Simulation summary

KLi2F3 in Immm by DFT (PBEsol) => atomic volume 11.5 Å^3/atom
ZrPt2S2Se4 in P3m1, +3% shear strain between [11-20] and [1-100] by r²SCAN+D3(BJ) (remark: without LO-TO splitting) => highest Γ-point phonon frequency 326 cm-1
monoclinic Rb2KNaPt2C4 in No. 8 by DFT (PBEsol) => formation enthalpy 0.01 eV atom⁻¹
orthorhombic Na4TlI5 in No. 71 by DFT (PBEsol) => polycrystalline transverse sound velocity 1.362 km s⁻¹, θD^el 138.7 K